{"compound": "AuZnGe(1 1 0) slab", "space_group": "F4̄3m, #216", "system": "8.6 Å thick film", "method": "optB88-vdW", "work function [eV]": 4.55}
{"compound": "SrMgH₄", "space_group": "Cmc2₁, #36", "system": "Ba substitutional on Sr, substituted fraction x = 1/8", "method": "DFT-PBEsol", "substitution energy [eV]": 0.00}
{"compound": "In₂AlGa₅B₂P₁₀", "space_group": "Cm, #8", "method": "DFT-PBEsol", "density [g/cm³]": 4.008, "mean distance to the nearest neighbour [Å]": 2.258, "lattice constant a [Å]": 31.36, "lattice constant b [Å]": 3.791, "lattice constant c [Å]": 6.545, "β of the conventional cell [°]": 94.08}
{"compound": "Cu₂Pd₃O₈", "space_group": "Imm2, #44", "method": "WC", "remark": "doubtful: it includes the strain energy of another functional's geometry", "formation energy [eV per atom]": -0.36}
{"compound": "MnPdPt4", "space_group": "C2/m", "method": "r²SCAN+rVV10", "remark": "not the ground state", "formation energy [eV per atom]": -0.30}
{"compound": "corundum-type Ti₂O₃", "system": "C substitutional on O, substituted fraction x = 1/24", "method": "DFT-r2SCAN", "remark": "doubtful: the average over energy may be far from the value at the Fermi level itself, and can even change the other way", "density of states within about 0.4 eV of the Fermi level [states/eV per atom]": 0.403}
{"compound": "Hf₄NbC₂N₃", "space_group": "Cm, #8", "method": "DFT-PBEsol", "volume [Å³ per atom]": 11.6}
{"compound": "RbO₈", "space_group": "P4/mmm, #123", "system": "neutral O vacancy, 36-atom supercell, O-rich conditions", "method": "DFT (LDA)", "remark": "doubtful: it includes the strain energy of another functional's geometry", "formation energy [eV]": 1.93}
{"compound": "Hf2TiSiC4", "space_group": "P3m1", "system": "(11-20) surface, 5.1 Å film", "method": "HISS", "theoretical band gap [eV]": 0.96}
{"compound": "L21 NbCo₂Al", "method": "rSCAN", "net magnetic moment [μB per atom]": 0.50, "measured": "saturation moment per atom 0.338 μB (at 4.2 or 5 K)"}
{"compound": "Sr₂Zr₃O₈(1 1 0) slab", "space_group": "C2/m, #12", "system": "16.9 Å thick film", "method": "r²SCAN+D3(BJ)", "electron affinity [eV]": 1.55}
{"compound": "Mg₂VI₆", "space_group": "P3̄1m, #162", "method": "DFT (LDA)", "largest spin moment on one atom [μB]": 2.476}
{"compound": "RbBaHgBi", "space_group": "F4̄3m, #216", "method": "MACE-MPA-0+D3(BJ) (machine-learned potential)", "bulk modulus [GPa]": 26}
{"compound": "La₂SnSe₅(1 0 0) slab", "space_group": "Pbam, #55", "system": "4.0 Å thick film", "method": "HISS+SOC", "remark": "doubtful: this k-mesh is coarse for a metal", "electron affinity [eV]": 4.97}
{"compound": "Ta₂W₃S₈Se₂", "space_group": "P1, #1", "method": "N12", "density of states within about 0.4 eV of the Fermi level [states/eV per atom]": 0.259}
{"compound": "InGa2N2As", "space_group": "P3m1", "system": "neutral Ga vacancy (next to 1 N), 24-atom cell", "method": "rMS-RPBEl", "density of states within about 0.4 eV of the Fermi level [states/eV per atom]": 0.171}
{"compound": "ZnSb₂(1 0 0) slab", "space_group": "P4₃2₁2, #96", "system": "8.9 Å thick film", "method": "HSE12s", "theoretical smallest direct gap [eV]": 1.389}
{"compound": "FePtCu2", "space_group": "I-4m2", "system": "(100) surface, 3.7 Å film", "method": "DFT-HSE06", "remark": "doubtful", "spin polarisation near the Fermi level [%]": -11.35}
{"compound": "γ-TeO₂", "system": "Co substitutional on Te, substituted fraction x = 1/8", "method": "DFT-PBEsol", "net spin moment of the cell [μB]": 5.001, "largest spin moment on one atom [μB]": 2.912}
{"compound": "W₂Cr(0 0 1) slab", "space_group": "I4/mmm, #139", "system": "13.7 Å thick film", "method": "DFT-HSE06", "work function [eV]": 4.23}
{"compound": "Fe₂PdNi", "space_group": "I4/mmm, #139", "method": "HSEsol", "theoretical band gap [eV]": 0.00}
{"compound": "YScAl2N4", "space_group": "R3m", "system": "(11-20) surface, 7.8 Å film", "method": "vdW-DF3-opt1", "electron affinity [eV]": 2.74}
{"compound": "FePtNi", "system": "(100) slab, thickness t ≈ 8 Å (ordered-cell indices), Pd substitution at the outermost Fe sites", "method": "DFT-r2SCAN", "net magnetic moment [μB per atom]": 0.97}
{"compound": "ZnV₂O₆", "space_group": "C2, #5", "method": "DFT (LDA)", "remark": "doubtful: it includes the strain energy of another functional's geometry", "formation energy [eV per atom]": -2.40}
{"compound": "YbPd₂Si₂", "space_group": "I4/mmm, #139", "system": "neutral Yb vacancy, supercell of 25 atoms", "method": "MS-B86bl", "density of states within about 0.4 eV of the Fermi level [states/eV per atom]": 0.507}
{"compound": "BaAg7Zn5", "space_group": "Cm", "system": "Au substituting for Ag (next to 6 Ag, 2 Ba and 4 Zn), 1 in 14", "method": "DFT-PBEsol", "lattice constant a [Å]": 10.74, "lattice constant b [Å]": 9.364, "lattice constant c [Å]": 5.173, "mean distance from the doped site to its 12 nearest neighbours [Å]": 2.926, "change in volume per atom [%]": -0.064}
{"compound": "YMn₂PN", "space_group": "Cmcm, #63", "method": "HSE12s", "net magnetic moment [μB per atom]": 1.52}
{"compound": "KTaO₃", "space_group": "Pm3̄m, #221", "system": "Ir substitutional on Ta, substituted fraction x = 1/7", "method": "MS0", "remark": "doubtful: it includes the strain energy of another functional's geometry", "substitution energy [eV]": 9.04}
{"compound": "Sr2ScIr4Ge3", "space_group": "P-4m2", "system": "neutral Sc-on-Ir antisite (site 1 of 3), 30-atom cell, from the pure elements", "method": "PET-MAD-S 1.6 (machine-learned potential)", "formation energy [eV]": 0.63}
{"compound": "PtS", "space_group": "P4₂/m, #84", "method": "DFT-HSE06", "theoretical widest gap near the Fermi level [eV]": 1.254, "theoretical gap between filled and empty levels [eV]": 1.254, "measured": "PtS (P42/mmc): optical gap 0.8 eV (300 K, direct)"}
{"compound": "Mg₅Pd", "space_group": "P31m, #157", "method": "DFT-HSE06", "density of states within about 0.4 eV of the Fermi level [states/eV per atom]": 0.330}
{"compound": "La₂Pt₃InGa₄", "space_group": "P4̄m2, #115", "system": "neutral Pt interstitial, supercell of 30 atoms", "method": "BEEF-vdW", "density of states within about 0.4 eV of the Fermi level [states/eV per atom]": 0.518}